Simulation summary

Task: estimate the r²SCAN result for Pt6AuZn5 [Immm, No. 71].
Answer: interband ε2 (0.5 eV) 61, interband ε2 (0.75 eV) 34, interband ε2 (1 eV) 18, interband ε2 (1.25 eV) 16, interband ε2 (1.5 eV) 16 and interband ε2 (2 eV) 17

Q: What does r²SCAN give for TiIn2 [Cmmm, No. 65]?
A: The interband ε2 (3 eV) is 18 and the interband ε2 (5 eV) is 11.

Q: What does r²SCAN give for CaIrZnIn [Cmc21, No. 36]?
A: The interband ε2 (3 eV) is 11 and the interband ε2 (5 eV) is 4.7.

Task: estimate the r2SCAN+rVV10 result for HfSbSe4 [C2/m, No. 12].
Answer: interband ε2 (3 eV) 4.7 and interband ε2 (5 eV) 10

Task: estimate the r²SCAN result for L12 TaCo3 [Pm-3m, No. 221].
Answer: interband ε2 (0.5 eV) 21, interband ε2 (0.75 eV) 15, interband ε2 (1 eV) 17, interband ε2 (1.25 eV) 23, interband ε2 (1.5 eV) 29 and interband ε2 (2 eV) 45

Task: estimate the r²SCAN result for CaPtGe2 [Cmcm].
Answer: interband ε2 (0.5 eV) 26, interband ε2 (0.75 eV) 28, interband ε2 (1 eV) 30, interband ε2 (1.25 eV) 26, interband ε2 (1.5 eV) 22 and interband ε2 (2 eV) 15

Task: estimate the r²SCAN result for Ti2Pd3Pt [Cmmm, No. 65].
Answer: interband ε2 (0.5 eV) 48, interband ε2 (0.75 eV) 34, interband ε2 (1 eV) 36, interband ε2 (1.25 eV) 36, interband ε2 (1.5 eV) 32 and interband ε2 (2 eV) 27

Task: estimate the r²SCAN result for GaSb2O6 [P42/mnm, No. 136].
Answer: interband ε2 (3 eV) 0.77 and interband ε2 (5 eV) 2.0